Calculated properties

Crystal & Theory & Remark & Result \\
\hline
surface reaction Al(C$_{2}$H$_{5}$)$_{2}$(ads) + TaI$_{5}$(ads) → Al(C$_{2}$H$_{5}$)$_{2}$I(ads) + TaI$_{4}$(ads) on Al-terminated Al$_{3}$Ta(110) & rev-vdW-DF2 & further bonds break past the saddle & Ta-I distance in the transition state (breaking bond) 3.38 Å; Al-I distance in the transition state (forming bond) 3.12 Å; magnitude of the transition state's imaginary frequency (rigid slab) 43 cm-1; net Bader charge on the adsorbate in the transition state -2.44 e; zero-point correction to the forward barrier 0.00 eV \\
dissociation of adsorbed Ta(HI)NI$_{2}$ to adsorbed TaNI$_{2}$ and HI on N-terminated ε-TaN(10-11) & rev-vdW-DF2 & the saddle is mainly another motion than the bond's breaking; further bonds break past the saddle & Ta-I distance in the transition state (breaking bond) 3.23 Å; magnitude of the transition state's imaginary frequency (rigid slab) 32 cm-1; net Bader charge on the adsorbate in the transition state -0.69 e; zero-point correction to the forward barrier -0.01 eV \\
the reaction TaI* → Ta* + I* on Si-terminated TaSi2(10-12) & rev-vdW-DF2 & the surface itself rearranges & Ta-I distance in the transition state (breaking bond) 3.98 Å; magnitude of the transition state's imaginary frequency (rigid slab) 38 cm-1; net Bader charge on the adsorbate in the transition state 0.05 e; zero-point correction to the forward barrier -0.01 eV \\